DFT results

La4HF3Cl8 (Imm2, #44), pressure: 0.5 GPa
functional: HSE06+D3
volume: 23.6 Å³/atom

NaGaTe2 (R-3m)
functional: GGA-PBEsol
formation energy: -0.44 eV/atom

CoCuAl (I4mm, #107), pressure: 8 GPa
functional: HSE
density of states within about 0.2 eV of the Fermi level: 0.258 states/eV per atom
mean Fermi velocity: 7.468 10⁵ m/s

MgZn3W4Se16 (C2)
functional: GGA-PBEsol
volume: 23.5 Å³/atom

Pt5Zn3 (Cmmm), +1% uniaxial strain along [001]
functional: MACE-MPA-0 (machine-learned potential)
volume: 14.9 Å³/atom

NaYCo4O8 (F-43m, #216), -1% biaxial strain parallel to (001)
functional: GGA-PBEsol
remark: doubtful
hole mass (harmonic mean over directions): 5.470 m_e

Fe3B (I-42m), -3.6% biaxial strain in the (100) plane
functional: GGA-PBEsol
density of states within about 0.4 eV of the Fermi level: 0.973 states/eV per atom
spin polarisation near the Fermi level: 5.77 %
largest spin moment on one atom: 1.689 μB
energy relative to the unstrained cell: 30.37 meV/atom
mean in-plane stress, positive in tension: -15.21 GPa

ordered In0.6Ga0.4As (P4/mmm, #123)
functional: GGA-PBEsol
formation energy: 0.08 eV/atom

CoPd4Ga5 (P4/mmm)
functional: r²SCAN
remark: doubtful: it includes the strain energy of another functional's geometry
formation energy: -0.50 eV/atom

BaPbAl4S8 (P422, #89), +3% biaxial strain parallel to (100)
functional: MACE-MPA-0 (machine-learned potential)
volume: 25.9 Å³/atom

InGaAl10N10As2 (P1, #1)
functional: rMS-RPBEl
density of states within about 0.4 eV of the Fermi level: 0.037 states/eV per atom

Mg8SeTe7 (Fmm2), +1.5% biaxial strain in the (100) plane
functional: HSE
calculated band gap: 2.95 eV

CsRbAg6Te4 (C2/m, #12), +1.6% strain applied along the [001] axis
functional: TPSSh
calculated smallest direct gap: 2.949 eV

ordered Cd0.8Hg0.2O (I4/m, #87)
functional: SevenNet-0 (machine-learned potential)
volume: 14.0 Å³/atom

Ta6FeAl2 (P-62m)
functional: MACE-MPA-0 (machine-learned potential)
shear modulus (Hill average): 63.97 GPa
Young's modulus (Hill average): 171.6 GPa
elastic constant C11: 260.9 GPa
elastic constant C12: 116.7 GPa
elastic constant C13: 158.6 GPa
elastic constant C33: 232.9 GPa

WTi2Mo2C5 (R3m), -2.4% biaxial strain in the (0001) plane
functional: r²SCAN
calculated band gap: 0.00 eV